First-principles data

With DFT (r2SCAN), we obtain for CaLaO2 in R-3m an incompressibility of 121 GPa.